Simulation summary

Formula	Symmetry	Method	Remark	Result
Y3Rh9B2As	P-3m1	r²SCAN	-	electric field gradient (EFG) V$_{zz}$ at boron nuclei 0.00 ×10²¹ V/m²; electric field gradient (EFG) V$_{zz}$ at arsenic nuclei -0.60 ×10²¹ V/m²; EFG asymmetry parameter η at the As site 0.00; abs(C$_{Q}$) for As 4.52 MHz; highest pure quadrupole resonance frequency of arsenic 2.26 MHz
La$_{2}$Ni$_{4}$CuP$_{3}$	P-4m2, tetragonal	r²SCAN	-	volume per atom 15 Å3/atom
Y$_{6}$Te$_{3}$Se$_{2}$S	C2/m, monoclinic	r²SCAN+rVV10	-	D(E$_{F}$) with spin-orbit interaction 0.30 per eV per atom
AgCr$_{2}$PaO$_{8}$	I-4m2, tetragonal	r²SCAN	-	energy above hull (E$_{hull}$) 83 meV atom⁻¹; E$_{coh}$ per atom 5.47 eV atom⁻¹; crystal density 5.94 g/cm^3; formation energy with SOC -2.231 eV atom⁻¹
Ba$_{2}$GdBiO$_{6}$	C2/m, monoclinic	r²SCAN	-	VB1–VB2 splitting in the spin channel of the VBM 0.01 eV
Cu$_{2}$K$_{2}$RbCl$_{7}$	I4/mmm	r²SCAN+rVV10	-	nearest-neighbour Cu–Cl distance 2.36 Å; nearest-neighbour K–Cl distance 3.09 Å; nearest-neighbour Rb–Cl distance 3.37 Å
SrCeO2I	Cmcm	r²SCAN+U shifted to the HSE06 gap	-	n (E ∥ a, λ = 589 nm) 2.00; refractive index n$_{b}$ at 589 nm 1.93; refractive index n$_{c}$ at 589 nm 2.02
TiCoNiRh	Pmmm, orthorhombic	r²SCAN	metallic, and in good metals electrons carry most of the heat	Pugh's ductility index (B/G) 2.01; longitudinal sound velocity v$_{L}$ 6.18 km s⁻¹; shear sound velocity 3.38 km s⁻¹; Debye sound velocity v$_{D}$ 3.77 km s⁻¹; Debye temperature T$_{D}$ 483 K; minimum lattice thermal conductivity κ$_{min}$ 1.3 W/m-K